Computed values

compound; space group; case; method; remark; result
CoAg intermetallic; P-6m2, no. 187; (11-20) slab, 4.0 Å thick; GGA-PBEsol; -; magnetic moment per atom 0.9 μB per atom
CaBi₂ intermetallic; Cmcm, no. 63; (001) slab, 6.8 Å thick; revPBE+D3(BJ); -; E_surf 1.0 J/m2
cadmium mercury sulfide CdHgS₂; R3m, no. 160; (11-20) slab, 4.1 Å thick; HSE06@PBE; -; electron affinity 3.8 eV
gallium aluminum arsenide Ga₄AlAs₅; Cm, no. 8; (010) slab, 8.2 Å thick; GGA-PBE; -; ionization energy 5.1 eV
AgAu₄CuSn₆ intermetallic; R3, no. 146; -; LAK; doubtful: it includes the strain energy of another functional's geometry; ΔH_mix relative to Au₅CuSn₆ (R-3) and Ag₅CuSn₆ (R-3) -1.177 meV atom⁻¹
RuSbAs; Pmn2₁, no. 31; P_As, -1% biaxial strain in the (010) plane (indexed on the ordered cell), 1 in 8; GGA-PBE; -; "length of lattice vector a 3.092 Å; lattice constant b 6.501 Å; lattice parameter c 5.693 Å; ⟨dNN⟩ (dopant site, 4-fold coordination) 2.456 Å; ΔV_atom/V_atom -0.405 %"
ZrSiC₂(11-20); R3m, no. 160; 8.2 Å thick; GGA-PBEsol; -; E_surf 1.5 J/m2
Sb₂Se₂Te; -; two-dimensional crystal, in-plane strain εxx = εyy = +1.5%; HSE03; -; "calculated width of the largest electronic gap close to EF 0.845 eV; calculated E_LUMO − E_HOMO 0.845 eV"
rutile HfO2; P42/mnm; neutral Hf vacancy, 24-atom cell, Hf-rich; LAK; doubtful: it includes the strain energy of another functional's geometry; E_f 18.6 eV
BeCd₃S₂Se₂; P3m1, no. 156; Vac_S⁰ (next to 4 Cd), 32-atom host supercell, chemical potentials taken from the elemental phases; r²SCAN; -; E_f 3.0 eV
Ge₄HfSn₂SiO₁₆; P1, no. 1; -; RPBE; -; electron band mass 0.61 m0
rubidium platinum sulfide Rb₂PtS₂; Immm, no. 71; Au_Pt, 14.3% Au doping; PBE0@PBE; -; "calculated E_LUMO − E_HOMO 1.677 eV; total magnetic moment per cell 0.999 Bohr magnetons; largest local spin magnetic moment μ_spin 0.264 Bohr magnetons"
2H-MoTe₂; -; Vac_Mo⁰, 24-atom supercell, Te-rich conditions; GGA-PBE; doubtful: it includes the strain energy of another functional's geometry; E_f 2.2 eV
SrCo2As2; I4/mmm; (101) surface, 11.3 Å film; AM05; -; E_surf 1.1 J/m2
Zn₂GeP₂Cl₂; C2, no. 5; two-dimensional crystal, 2L; HSE06@PBE; doubtful; electron affinity 3.7 eV
TaRhCo₂ intermetallic; P4/mmm, no. 123; Vac_Rh⁰, 32 atoms/cell; AM05; -; average DOS within approximately ±0.4 eV of the Fermi level 1.006 states/eV per atom